First-principles data

[r2SCAN+rVV10] O vacancy with added F near the interface of amorphous Al2O3 on SnO(001), 1.1 Å into the amorphous Al2O3 from interface 1 (remark: one site in one model; not checked against measurements): binding energy (positive if bound) relative to interstitial F 5.2 Å into the amorphous Al2O3 (Fermi level at the VBM of SnO) = 3.00 eV, binding energy (positive if bound) relative to interstitial F 5.2 Å into the amorphous Al2O3 (Fermi level at mid-gap of SnO) = 3.00 eV, binding energy (positive if bound) relative to interstitial F 5.2 Å into the amorphous Al2O3 (Fermi level at the CBM of SnO) = 3.00 eV